Computed values

PbFCl-type CaBrF by r2SCAN+rVV10 => D$_{calc}$ 3.89 g cm⁻³, decomposition energy ΔE$_d$ (compound minus competing phases) -42 meV per atom, atomization energy per atom 4.86 eV atom⁻¹
Rh$_2$P (No. 225) by PBEsol => D$_{calc}$ 9.54 g cm⁻³, density of states at the Fermi level 0.31 per eV per atom; vs lab value: density 9.13 g/cm³ (cubic)
Na3VS4 (I-43m) by r2SCAN => D$_{calc}$ 2.37 g cm⁻³, decomposition energy ΔE$_d$ (compound minus competing phases) 35 meV per atom, atomization energy per atom 3.68 eV atom⁻¹
WOI4 (I4/m) by r2SCAN+D4 => D$_{calc}$ 6.21 g cm⁻³, decomposition energy ΔE$_d$ (compound minus competing phases) -2 meV per atom, density of states at the Fermi level 0.11 per eV per atom
Li$_3$SbB$_2$O$_6$ (No. 14) by r2SCAN => D$_{calc}$ 3.45 g cm⁻³, decomposition energy ΔE$_d$ (compound minus competing phases) 129 meV per atom, atomization energy per atom 5.22 eV atom⁻¹
Zr$_2$P$_3$S (No. 99) by PBEsol => D$_{calc}$ 5.19 g cm⁻³, density of states at the Fermi level 0.23 per eV per atom
K4S3Cl2 (Cmc21) by r2SCAN+rVV10 => D$_{calc}$ 2.10 g cm⁻³, atomization energy per atom 3.26 eV atom⁻¹
KRbSe (No. 129) by r2SCAN+rVV10 => D$_{calc}$ 3.11 g cm⁻³, decomposition energy ΔE$_d$ (compound minus competing phases) 37 meV per atom, atomization energy per atom 2.75 eV atom⁻¹
Mo$_2$P$_3$ (No. 36) by r2SCAN => D$_{calc}$ 6.42 g cm⁻³, decomposition energy ΔE$_d$ (compound minus competing phases) 86 meV per atom, atomization energy per atom 4.82 eV atom⁻¹, density of states at the Fermi level 0.26 per eV per atom
MgLaSi$_2$ (No. 65) by r2SCAN => D$_{calc}$ 4.20 g cm⁻³, atomization energy per atom 4.37 eV atom⁻¹, density of states at the Fermi level 0.215 per eV per atom
AlIr$_2$Li (No. 225) by r2SCAN => D$_{calc}$ 13.68 g cm⁻³, atomization energy per atom 5.44 eV atom⁻¹, density of states at the Fermi level 0.675 per eV per atom
chalcopyrite GaCuS$_2$ by r2SCAN => D$_{calc}$ 4.40 g cm⁻³, decomposition energy ΔE$_d$ (compound minus competing phases) -68 meV per atom; vs lab value: density 4.35 g/cm³ (chalcopyrite)
BaGa6 (P4/mmm) by r2SCAN => D$_{calc}$ 5.93 g cm⁻³, decomposition energy ΔE$_d$ (compound minus competing phases) 77 meV per atom, atomization energy per atom 3.01 eV atom⁻¹, density of states at the Fermi level 0.36 per eV per atom
HgCl$_2$ (No. 62) by optB86b-vdW => D$_{calc}$ 5.53 g cm⁻³, decomposition energy ΔE$_d$ (compound minus competing phases) -88 meV per atom; vs lab value: density 5.44 g/cm³
ZrRh2P2 (P-3m1) by r2SCAN => D$_{calc}$ 7.57 g cm⁻³, decomposition energy ΔE$_d$ (compound minus competing phases) 16 meV per atom, atomization energy per atom 5.80 eV atom⁻¹, density of states at the Fermi level 0.43 per eV per atom
Cu$_3$NaK$_2$As$_2$ (No. 166) by r2SCAN => D$_{calc}$ 3.90 g cm⁻³, decomposition energy ΔE$_d$ (compound minus competing phases) 81 meV per atom, atomization energy per atom 2.85 eV atom⁻¹
IrB (No. 187) by r2SCAN+rVV10 => D$_{calc}$ 15.77 g cm⁻³, decomposition energy ΔE$_d$ (compound minus competing phases) 30 meV per atom, atomization energy per atom 7.15 eV atom⁻¹, density of states at the Fermi level 0.41 per eV per atom
GaTeF (No. 58) by r2SCAN+rVV10 => D$_{calc}$ 5.23 g cm⁻³, decomposition energy ΔE$_d$ (compound minus competing phases) 98 meV per atom, atomization energy per atom 3.56 eV atom⁻¹
ScMoGeH (I4/mmm) by PBEsol => D$_{calc}$ 6.75 g cm⁻³, density of states at the Fermi level 0.47 per eV per atom
KGeTaO5 (C2/c) by r2SCAN => D$_{calc}$ 5.64 g cm⁻³, atomization energy per atom 5.86 eV atom⁻¹
In$_4$CdI$_2$Br$_4$ (No. 128) by r2SCAN+rVV10 => D$_{calc}$ 5.35 g cm⁻³, decomposition energy ΔE$_d$ (compound minus competing phases) 23 meV per atom, atomization energy per atom 2.61 eV atom⁻¹
CrBiO$_3$ (No. 161) by r2SCAN => D$_{calc}$ 8.62 g cm⁻³, decomposition energy ΔE$_d$ (compound minus competing phases) 21 meV per atom, atomization energy per atom 4.70 eV atom⁻¹; vs lab value: CrBiO3 (perovskite, C2/c): density 8.715 g/cm³ (from unit-cell volume)
AlBaLi$_6$ (No. 166) by r2SCAN => D$_{calc}$ 1.67 g cm⁻³, atomization energy per atom 1.89 eV atom⁻¹
WTaB$_3$ (No. 63) by r2SCAN => D$_{calc}$ 13.73 g cm⁻³, decomposition energy ΔE$_d$ (compound minus competing phases) 30 meV per atom, atomization energy per atom 7.47 eV atom⁻¹, density of states at the Fermi level 0.27 per eV per atom